Calculated properties

[rev-vdW-DF2] SiCl2N(CH3)2 on Si-terminated Mo3Si(110): largest Si-Cl bond length inside the adsorbate = 2.20 Å